{"compound": "monoclinic (P21/c) ZrO2 with Al on 3.12% of the cation sites and Ta on 3.12% of the cation sites", "system": "stress-free, one quasi-random Zr30AlTaO64 cell", "method": "r²SCAN+rVV10", "effective number of nearest neighbors of Al": 5.6, "average first-shell bond length of Al [Å]": 1.967, "effective number of nearest neighbors of Zr": 6.7, "average first-shell bond length of Zr [Å]": 2.138, "effective number of nearest neighbors of Ta": 6.5, "average first-shell bond length of Ta [Å]": 2.040}
{"compound": "gaseous MnI(CO)⁻", "system": "anion of: carbonyliodomanganese", "method": "ωB97M-V//ωB97X-D3(BJ)", "remark": "spin-contaminated", "spin multiplicity of the ground state": 4}
{"compound": "180° ferroelectric domain wall on (110) in tetragonal KNbO₃", "system": "in-plane strain η_1 = η_2 = -3% (Voigt), polar axis along 3", "method": "r²SCAN+rVV10", "remark": "not checked against measurements; the path didn't fully converge", "activation energy per unit area for moving the entire domain wall one step [mJ/m²]": 217.5}
{"compound": "NiSi", "space_group": "No. 62", "system": "Hᵢ, alternative low-energy configuration, H coordinated to 2 Ni and 2 Si, 1.58 Å from the closest Ni site of the defect-free lattice", "method": "r2SCAN", "d_min(H-Ni) [Å]": 1.59, "d_min(H-Si) [Å]": 1.81}
{"compound": "Cu₂O(100) model of the Cu native oxide, with 5.6 bridging OH sites per nm²", "system": "reaction O-H* + Hf(NMe2)4 → O-Hf(NMe2)3* + HNMe2 (Hf(NMe2)4 = tetrakis(dimethylamido)hafnium) at a full inhibitor layer of bis(dimethylamino)dimethylsilane (bound by SiMe2(NMe2)2 + H* → SiC4H12N* + C2H7N; 1.4 per nm²), less one molecule per cell,, lateral cell area 1.43 nm², under 10 Pa of gas", "method": "transition-state theory on optB88-vdW//r²SCAN+rVV10", "remark": "not checked against measurements; an unconfirmed saddle; with estimated vibrations", "Arrhenius activation energy for reaction from the adsorbed state (250 °C) [eV]": 0.16, "log10(k/s⁻¹) from the adsorbed state at 250 °C": 11.6, "log10(k_rev/s⁻¹) at 250 °C": 4.6, "decadic logarithm of the reaction probability per incident molecule at 250 °C": 0.0}
{"compound": "a-TiSi₂O₆", "system": "one H2 molecule, closest guest–host pair H···O at 2.15 Å, in one cell's bottleneck, bounded by a ring of 3 Ti, 4 Si and 7 O and centred 2.05 Å from the nearest atom of the glass without the guest", "method": "r²SCAN+rVV10", "remark": "a learned potential made the glass", "jump distance [Å]": 5.0, "maximum net displacement of a glass atom in the jump over the barrier [Å]": 0.1, "single-hop migration barrier from the shallower site (coarser settings) [eV]": 0.47, "energy barrier for that single jump from its lower-energy side at coarser settings [eV]": 0.48}
{"compound": "O vacancy near the interface of Hf₀.₅Zr₀.₅O₂/SiO₂ on Si(001)", "system": "2.6 Å into the amorphous SiO2 from interface 3, the second interface of SiO2 with Hf0.5Zr0.5O2, at a site bonded to 1 Hf + 1 Si", "method": "TASK", "remark": "one site in one model; the same calculation in HSE06 missed its lab check", "U_eff = E(q+1) + E(q−1) − 2E(q) at q = +1 [eV]": 0.11}
{"compound": "SiH4 adsorbed on hydroxylated monoclinic ZrO2(-111), with 4.5 bridging OH per nm²", "system": "coverage 0.75 per nm², intact", "method": "r²SCAN+rVV10", "remark": "a bond of the surface opens", "surface preparation energy (distortion to the adsorption geometry) [eV]": 1.46, "adsorbate contribution to the deformation energy [eV]": 2.49, "adsorbate-slab interaction energy, excluding deformation energies [eV]": -4.79, "nonlocal dispersion component of E_ads [eV]": -0.22, "ΔE_ZPE on adsorption [eV]": 0.12, "top harmonic vibrational wavenumber of the adsorbate [cm-1]": 2083}